Calculations on a neutral N vacancy in Y6Al2N (space group Fm-3m) (36-atom cell, from the pure elements) with PET-OMat-S (machine-learned potential) yield a formation enthalpy of 3.87 eV.
With LAK, we obtain for a neutral Li-on-Se antisite (3-fold site) in Cs2Li2ThSe4 (space group C2/m) (27-atom cell) a net spin magnetization integrated over the cell of 1 μ_B and a maximum local spin moment of 0.352 μ_B.
Calculations on the V_Al^{×} defect in barium aluminum nitride Ba3AlN3 (space group No. 176) (vs. pure elements, 42 atoms/cell) with r2SCAN+D4 yield a formation enthalpy of 5.80 eV.
With HSE06, we obtain for the Cu_i^{×} defect in Ba4Au2AsP (space group No. 10) (32-atom simulation cell) a calculated largest energy gap near the Fermi level of 0.842 eV and a calculated occupied-unoccupied gap of 0.000 eV.
With MACE-MPA-0 (machine-learned potential), we obtain for the V_In^{×} defect (site 5 of 8) in In8N7As (space group No. 6) (vs. pure elements, 32 atoms/cell) (remark: doubtful: the cell, or its vacuum, may be too small for this result) a formation enthalpy of 3.82 eV.
With HSE06, we obtain for a (100) slab of intermetallic MnNi2Cu (space group No. 139) (7.2 Å thin film) (remark: doubtful: it includes the strain energy of another functional's geometry) a surface formation energy of 1.58 J/m^2.
With PBEsol, we obtain for a (010) slab of barium indium germanide Ba3In2Ge2 (space group No. 71) (10.1 Å thin film) an E_vac − E_F of 2.66 eV.
Calculations on intermetallic Co2Pt3Cu7 (space group No. 65) with PBEsol+DMFT yield a largest long-lived d-shell local moment in the paramagnetic state of 1.575 μ_B, a max. d-shell μ_inst of 1.855 μ_B and a m*/m_band of 4.399.
With LDA, we obtain for Sn2OFBr (space group No. 67) a calculated VBM–CBM gap of 1.55 eV.
With r2SCAN+D3(BJ), we obtain for Zn6SiGe2O12 (space group No. 1) a ΔH_f of -1.92 eV atom⁻¹.
With LDA, we obtain for the Ge_P defect in lacroixite (NaAlPO4F) (1 out of 4) a calculated largest energy gap near the Fermi level of 4.833 eV and a calculated occupied-unoccupied gap of 0.161 eV.
Calculations on the Ni_Zr defect in zirconia (space group No. 137) (1 out of 8) with PBEsol yield a lattice parameter a of 3.591 angstrom, a c lattice constant of 5.079 angstrom, a ⟨d_NN⟩ (dopant site, 4-fold coordination) of 1.872 angstrom and an atomic volume change ΔΩ/Ω_0 of -1.527 %.
With HSE06, we obtain for a (111) slab of cubic ceria (9.3 Å thin film) a mean nearest-neighbour distance of 2.303 angstrom, a slab thickness between the outermost nuclei of 7.681 angstrom and a shortest interatomic distance d_min of 2.293 angstrom.
Calculations on SbIn3S6 (space group No. 11) with PET-OMAD-S (machine-learned potential) yield a ΔH_f of -0.50 eV atom⁻¹.
Calculations on K2AgAuSeS (space group Cm) with HSE06 yield a cell volume per atom of 27.0 Å^3/atom.
With LDA, we obtain for 1T-hafnium disulfide a directional harmonic mean hole mass ⟨1/m_h*⟩⁻¹ of 0.721 m_e.
With r2SCAN+rVV10, we obtain for the W_Zr defect (site 2 of 2) in zirconium niobium carbide Zr4NbC5 (space group No. 139) (doped with 25% tungsten) a DOS near E_F (about ±0.4 eV) of 0.307 states/eV per atom.
With PBEsol, we obtain for a (0001) film of Ta2Nb5 (about 13 Å thick ({111} on the underlying cubic axes), with Mo for the outermost Ta) an E_vac − E_F of 4.20 eV.
Calculations on a (101) slab of intermetallic Mg2La3Ag (space group No. 123) (11.0 Å thin film) with LDA yield a DOS near E_F (about ±0.2 eV) of 1.207 states/eV per atom.
Calculations on Cu3InP2O8 (space group No. 12) with r2SCAN yield a ΔH_f of -1.67 eV atom⁻¹.
With r2SCAN+SOC, we obtain for the (001) surface of Y2Te3 (space group Fddd) (6.4 Å film) (remark: doubtful: it includes the strain energy of another functional's geometry) a surface formation energy of 0.45 J/m^2.
Calculations on the (11-20) surface of TaTi2O6 (space group P-31m) (9.9 Å film) with HSE12s (remark: doubtful: this k-mesh is coarse for a metal) yield a conduction band minimum below the vacuum level of 3.71 eV.
With TASK, we obtain for the Ta_Nb defect in niobium molybdenum chromium carbide NbMo2CrC2 (space group No. 156) (1 out of 4) (remark: doubtful: the average over energy may be far from the value at the Fermi level itself, and can even change the other way) a DOS near E_F (about ±0.4 eV) of 0.528 states/eV per atom.
Calculations on the V_Ti^{×} defect in intermetallic LaTi2Rh2 (space group No. 139) (25-atom simulation cell) with HISS yield a DOS near E_F (about ±0.4 eV) of 0.724 states/eV per atom.
With DD-r2SCANH, we obtain for KNa3H4S4 (space group No. 1) a strong optical absorption onset E_onset at 10 μm⁻¹ of 6.877 eV, an optical reflectance for 589 nm light of 4.789 %, a 589 nm refractive index of 1.560, an imaginary refractive index (589 nm) of 0.000, a 193 nm refractive index of 1.875 and an imaginary refractive index (193 nm) of 0.129.
With r2SCAN+rVV10, we obtain for Fe6Ge2P (space group P-62m) a DOS near E_F (about ±0.2 eV) of 0.566 states/eV per atom, a spin polarisation of the electronic states near the Fermi level of -33.25 % and a maximum local spin moment of 2.604 μ_B.
Calculations on a (10-11) slab of intermetallic Mo2Al (space group No. 164) (11.0 Å thin film) with LDA (remark: doubtful: it includes the strain energy of another functional's geometry) yield a surface formation energy of 2.74 J/m^2.
With DSH, we obtain for the Sn_In defect in indium gallium sulfide InGa5S6 (space group No. 156) (1 out of 4) a calculated occupied-unoccupied gap of 0.000 eV.
Calculations on a (11-20) slab of indium gallium oxide InGaO2 (space group No. 166) (6.0 Å thin film) with HISS yield a conduction band minimum below the vacuum level of 4.32 eV.
Calculations on the rubidium silver sulfide RbAgS3 (space group No. 15) with rMS-RPBEl yield a directional harmonic mean hole mass ⟨1/m_h*⟩⁻¹ of 2.717 m_e.
Calculations on the copper zinc iodide Cu2ZnI4 (space group No. 121) with r2SCAN yield a cell volume per atom of 31.4 Å^3/atom.
With SCAN, we obtain for the V_Ag^{×} defect in intermetallic Au3Ag (space group No. 194) (supercell size: 24 atoms, chemical potential limit: Ag-rich) (remark: doubtful: it includes the strain energy of another functional's geometry) a formation enthalpy of 0.91 eV.